Simulation summary

formula; space group; system; theory; remark; result
Rh2Co4AlGa5; No. 139; -; DFT-r2SCAN; without LO-TO splitting; top optical phonon 348 cm-1
NiAgCu2; No. 119; -; DFT-r2SCAN; -; "lowest optical phonon at the zone centre (negative if imaginary) 132.3 cm⁻¹; resistivity from phonons at 300 K (in the basal plane) 3.091 μΩ cm; resistivity from phonons at 300 K (along c) 2.744 μΩ cm; electron-phonon coupling constant λ 0.106; electrons' mean free path at 300 K 30.74 nm"
CaHf2Ir2; Fmmm; -; DFT-PBEsol; -; density of states within about 0.4 eV of the Fermi level 0.601 states/eV per atom
InSi2HS; No. 156; -; PBE0; -; calculated band gap 3.2 eV
ZrSi3C4; P-4m2; -; GLLB-SC; doubtful; hole mass (harmonic mean over directions) 0.774 m_e
Ta2NbGe6; No. 21; -; DFT-PBEsol; -; bulk modulus 163 GPa
MgGa2PbN4; No. 121; -; vdW-DF-cx; doubtful: it includes the strain energy of another functional's geometry; energy of formation -0.4 eV/atom
monoclinic zirconia; -; under uniaxial strain of -3.6% in the [010] direction; PET-OMat-S (machine-learned potential); -; "energy relative to the unstrained cell 10.43 meV/atom; uniaxial stress, positive in tension -7.976 GPa"
B11 TiAu; No. 129; -; DFT-HSE06; -; "density of states within about 0.2 eV of the Fermi level 0.386 states/eV per atom; mean Fermi velocity 5.358 10⁵ m/s"
Zr2NbCo6Sn3; Immm; -; DFT-PBEsol; -; "density of states within about 0.4 eV of the Fermi level 0.685 states/eV per atom; spin polarisation near the Fermi level -45.00 %; shear modulus (Hill average) 68.30 GPa; Young's modulus (Hill average) 181.7 GPa; largest spin moment on one atom 1.066 μB; Poisson's ratio (Hill average) 0.330"
Mg3Te2Cl2; No. 199; -; PET-MAD-S 1.6 (machine-learned potential); -; energy of formation -1.4 eV/atom
TiSi2O6; No. 5; -; PET-OMAD-S (machine-learned potential); -; volume 15 Å³/atom
SrMgZn2; No. 166; -; HISS; without LO-TO splitting; top optical phonon 278 cm-1
Ta3Nb3MoW2Mn3; No. 44; -; MACE-MPA-0 (machine-learned potential); -; "shear modulus (Hill average) 93.48 GPa; Young's modulus (Hill average) 250.8 GPa; highest zone-centre vibration of the computed cell 229.4 cm⁻¹; energy of mixing from TaNbMoMn and TaNbWMn in the F-43m structure 1.734 meV/atom; Poisson's ratio (Hill average) 0.341; longitudinal speed of sound in a polycrystal 5.536 km/s"
K2CaZrS4; No. 10; -; PET-MAD-S 1.6 (machine-learned potential); -; bulk modulus 47 GPa
Ti4SiSn; C2/m; on the lattice of Ti4AlSn; DFT-r2SCAN; -; "density of states within about 0.2 eV of the Fermi level 0.819 states/eV per atom; Drude plasma energy (mean over directions) 3.608 eV; resistivity times mean free path, ρλ (mean over directions) 13.67 10⁻¹⁶ Ω m²"
Rb2YScS4; No. 164; -; PET-MAD-S 1.6 (machine-learned potential); -; "shear modulus (Hill average) 27.90 GPa; Young's modulus (Hill average) 70.10 GPa; elastic constant C11 87.33 GPa; elastic constant C12 31.54 GPa; elastic constant C13 24.98 GPa; elastic constant C33 93.64 GPa"
TaNb2Se6H3; No. 8; -; r²SCAN+D3(BJ)+SOC; -; calculated band gap 1.6 eV
NiAs-type magnesium selenide; No. 194; -; r²SCAN+SOC; -; volume 21 Å³/atom
ZnAlB4; P6/mmm; -; DFT-HSE06; -; density of states within about 0.2 eV of the Fermi level 0.099 states/eV per atom
CdPtSn2O6; Cmmm; at 6 GPa; r²SCAN+rVV10; -; density of states within about 0.2 eV of the Fermi level 0.057 states/eV per atom
Sr6Si2N; No. 225; -; PET-OMAD-S (machine-learned potential); -; bulk modulus 31 GPa
MgCrCl6; No. 148; -; DFT-HSE06; -; "elastic constant C44 23.32 GPa; largest spin moment on one atom 2.196 μB; Poisson's ratio (Hill average) 0.217; longitudinal speed of sound in a polycrystal 4.466 km/s; transverse speed of sound in a polycrystal 2.685 km/s; elastic Debye temperature 315.5 K"
Cd6SeTe5; R3; -; DFT-PBEsol; -; "hole mass (harmonic mean over directions) 0.164 m_e; shear modulus (Hill average) 13.84 GPa; Young's modulus (Hill average) 37.44 GPa; elastic constant C11 61.84 GPa; elastic constant C12 35.28 GPa"